Simulation summary

crystal, system, method, remark, segregation energy from a substitutional site in bulk Cu (negative if bound) [eV]
Ta at the Σ27 (115)[1-10] symmetric tilt grain boundary in fcc Cu, "substituting on the most compressed Cu site, one solute atom per 1.00 nm²", r²SCAN, this method missed its lab check, 0.35